Calculated properties

DFT-PBEsol run on BaCrO4 (001) (Cmcm, No. 63), d_slab = 15.9 Å finished: surface energy σ = 0.23 J m-2
PET-MAD-S 1.6 (machine-learned potential) run on ZrNb2MoN4 (P3m1) finished: compression modulus = 247 GPa
hybrid DFT (HSE06) run on RhNi3, (100) slab, ~8 Å slab cut parallel to {0001} of the hexagonal parent structure, with Fe occupying the outermost Ni sites finished: magnetization M = 1.77 μB/atom
hybrid DFT (HSE06) run on YbPt3 (111) (Pm-3m, No. 221), d_slab = 4.7 Å finished: calculated bandgap energy = 0.00 eV
DFT (r2SCAN) run on IrAu2Zn5 (C2/m, No. 12), neutral Zn antisite on the Au site (Zn_Au), cell size N_atoms = 32 finished: mean radial displacement of the defect's first coordination shell (positive outward) = -0.029 angstrom, maximum change in position of a host atom = 0.106 angstrom
DD-PBE0 run on SrGa2S2Se2 (Cccm, No. 66), neutral Ga vacancy (V_Ga), cell size N_atoms = 42 finished: calculated maximum bandgap in the neighbourhood of the Fermi energy = 1.315 eV, total spin moment ms of the cell = 1 μ_B, largest atomic spin magnetic moment = 0.355 μ_B
DFT (r2SCAN) run on BaCuZnAl (R3m, No. 160), neutral Zn antisite on the Cu site (Zn_Cu), cell size N_atoms = 32 finished: average DOS within approximately ±0.4 eV of the Fermi level = 0.530 states/eV per atom
MACE-MPA-0+D3(BJ) (machine-learned potential) run on ordered Hf0.6Ti0.4Se2 (P-3m1, No. 164), neutral Se vacancy (V_Se) (site 2 of 5), 45-atom simulation cell, with respect to the elemental phases finished: energy of formation = 2.09 eV
DFT (r2SCAN) run on NiAlP (110) (F-43m, No. 216), d_slab = 3.8 Å finished: WF = 4.44 eV
vdW-DF3-opt1 run on Ga2Al4N3As3 (P3m1, No. 156), Si on the Al site (Si_Al) (next to 4 As), 1 out of 12 (remark: doubtful: it includes the strain energy of another functional's geometry) finished: ΔE_sub = 0.90 eV
DFT-PBEsol run on Y2Cr2CoAl (C2/m, No. 12) finished: atomic volume = 16.4 Å³/atom
DFT-PBEsol run on Sc3Ru2Ir (P-3m1), (10-10) surface, 11.7 Å film finished: average DOS within approximately ±0.2 eV of the Fermi level = 0.609 states/eV per atom